[r2SCAN+rVV10] SrZrSe3 (Pnma), (101) surface, ending in Se over Sr, from the bulk band edges: conduction band minimum below the vacuum level = 4.9 eV